Simulation summary

Q: What does HSE06 give for a substitutional Ti impurity at the Sc site in Al$_{3}$MoSc$_{4}$ [I4/mmm] (x_Ti = 5%) (remark: doubtful: the average over energy may be far from the value at the Fermi level itself, and can even change the other way)?
A: The density of states N(E) averaged over approximately E$_{F}$ ± 0.4 eV is 0.350 states/eV per atom.

Q: What does r²SCAN give for a neutral Pt-on-Ir antisite (next to 10 Ir and 2 Pt) in Ir7Pt [Fm-3m] (32-atom cell)?
A: The density of states N(E) averaged over approximately E$_{F}$ ± 0.4 eV is 1.045 states/eV per atom.

Q: What does PBEsol give for a substitutional Au impurity at the Cu site in CoCuNi$_{2}$ [P4/mmm] (on 1 of 8 sublattice sites)?
A: The density of states N(E) averaged over approximately E$_{F}$ ± 0.4 eV is 0.994 states/eV per atom, the degree of spin polarisation around E$_{F}$ is -55.44 %, the total magnetic moment per cell is 21.84 Bohr magnetons and the max. atomic spin moment m$_{s}$ is 1.725 Bohr magnetons.

Task: estimate the LDA+SOC result for S$_{2}$Ta [R$\bar{3}$m].
Answer: density of states N(E) averaged over approximately E$_{F}$ ± 0.4 eV 0.482 states/eV per atom

Task: estimate the HSE06 result for SbSc$_{6}$Se$_{5}$ [C2/m].
Answer: density of states N(E) averaged over approximately E$_{F}$ ± 0.4 eV 0.454 states/eV per atom

Task: estimate the HSE06 result for Ca2RhNi3Sb4 [C222].
Answer: density of states N(E) averaged over approximately E$_{F}$ ± 0.4 eV 0.419 states/eV per atom

Task: estimate the PBEsol result for Mg$_{5}$Rh$_{6}$Sn [Cmmm].
Answer: density of states N(E) averaged over approximately E$_{F}$ ± 0.4 eV 0.517 states/eV per atom, G$_{VRH}$ 75.23 GPa, modulus of elasticity (Hill average) 191.2 GPa, ν (Hill average) 0.271, polycrystalline P-wave velocity 5.476 km s⁻¹ and transverse sound velocity v$_{t}$ of the polycrystalline aggregate 3.071 km s⁻¹

Q: What does PBEsol give for BaMgAl3 [I-4m2]?
A: The density of states N(E) averaged over approximately E$_{F}$ ± 0.4 eV is 0.370 states/eV per atom.